DFT results

Calculations on substitutional Si on the Ti site in the Ti3AlC(001)/m-HfO2(001)/Ti3AlC(001) metal–insulator–metal stack (electrode surface layer at interface 1, site coordination 4 Al + 1 C + 1 O, 7.5×10¹³/cm²) with PBEsol (remark: one site in one model; includes another atom's leaving its site; the oxide holds a little charge at the Fermi level; only its sign was checked against measurements) yield a ΔΦB,n (> 0 when the effective work function increases) of 0.05 eV. With HSE06, we obtain for interstitial F in a stack of monoclinic ZrO2(010) between TiN(001) electrodes with 5.5 more O per nm² (2.1 Å from the electrode's outer plane at interface 1, 9.2×10¹³ per cm²) (remark: one site in one model; includes a wider rearrangement of the stack; only its sign was checked against measurements) a ΔΦB,n (> 0 when the effective work function increases) of 0.02 eV. With PBEsol, we obtain for Si_Hf in a-HfO2 between platinum electrodes with (111) surfaces (site in the amorphous HfO2 film with 6 O bonds, 3.2 Å from the electrode's outermost plane at interface 1, 9.9×10¹³ cm⁻²) (remark: one site in one model; another form of the defect shifts it differently; only its sign was checked against measurements) a ΔΦB,n (> 0 when the effective work function increases) of 0.43 eV. Calculations on O_i in an amorphous-HfO2 stack bounded by W(110) electrodes, with 6.2 more O atoms per nm² (N = 8.8×10¹³ cm⁻², 1.4 Å from the electrode's outermost plane at interface 2) with LAK (remark: one site in one model; only its sign was checked against measurements) yield a ΔΦB,n (> 0 when the effective work function increases) of 0.01 eV. Calculations on an O vacancy in a stack of amorphous Al2O3 sandwiched between W(110) electrodes, with an excess of 6.2 O per nm² (1.4 Å from the terminating plane of the electrode at interface 2, local bonding 1 Al + 3 W, density per area 8.8×10¹³ cm⁻²) with PBEsol (remark: one site in one model; only its sign was checked against measurements) yield a ΔΦB,n (> 0 when the effective work function increases) of -0.02 eV. With LAK, we obtain for an nitrogen vacancy in a stack of (010)-oriented monoclinic HfO2 between two TiN(001) electrodes (in the electrode, 4.2 Å from interface 1, coordinated by 6 Ti, 9.4×10¹³ cm⁻²) (remark: one site in one model; only its sign was checked against measurements) a ΔΦB,n (> 0 when the effective work function increases) of 0.01 eV. Calculations on interstitial H in an amorphous SiO2 stack with Ru(0001) electrodes on both sides and 1.1 extra O per nm² (N = 10.5×10¹³ cm⁻², inside the electrode at 3.2 Å from interface 2) with HSE06 (remark: one site in one model; run without spin; only its sign was checked against measurements) yield a ΔΦB,n (> 0 when the effective work function increases) of 0.00 eV. With PBEsol, we obtain for F on O's site in a stack of amorphous HfO2 and amorphous SiO2 between TiN(001) electrodes with 1.7 more O per nm² (at interface 2 (electrode/amorphous SiO2), 2.1 Å from the electrode's outer plane, bonded to 1 Si and 1 Ti, 8.6×10¹³ per cm²) (remark: one site in one model; only its sign was checked against measurements) a ΔΦB,n (> 0 when the effective work function increases) of -0.21 eV. Calculations on a Mo vacancy in a stack of amorphous Al2O3 between Mo(110) electrodes (in the electrode, 4.4 Å from interface 1, coordinated by 14 Mo, 8.9×10¹³ cm⁻²) with r²SCAN (remark: one site in one model; only its sign was checked against measurements) yield a ΔΦB,n (> 0 when the effective work function increases) of 0.05 eV. Calculations on interstitial N in a stack of orthorhombic Hf0.5Zr0.5O2 between TiN(111) electrodes (N = 6.3×10¹³ cm⁻², 1.4 Å from the electrode's outermost plane at interface 1) with LAK (remark: one site in one model; the oxide holds a little charge at the Fermi level; only its sign was checked against measurements) yield a ΔΦB,n (> 0 when the effective work function increases) of -0.01 eV. With r²SCAN, we obtain for substitutional La on the Hf site in the TaC(001)/m-HfO2(001)/TaC(001) metal–insulator–metal stack (2.6 Å from the terminating plane of the electrode at interface 1, local bonding 1 C + 5 O, density per area 7.5×10¹³ cm⁻²) (remark: one site in one model; includes another atom's leaving its site; another form of the defect shifts it differently; only its sign was checked against measurements) a ΔΦB,n (> 0 when the effective work function increases) of 0.37 eV. Calculations on Al on Si's site in a stack of amorphous SiO2 between W(110) electrodes with 1.8 more O per nm² (site in the amorphous SiO2 film with 4 O bonds, 3.0 Å from the electrode's outermost plane at interface 1, 8.8×10¹³ cm⁻²) with PBEsol (remark: one site in one model; includes another atom's leaving its site; includes a wider rearrangement of the stack; another form of the defect shifts it differently; only its sign was checked against measurements) yield a ΔΦB,n (> 0 when the effective work function increases) of 0.35 eV.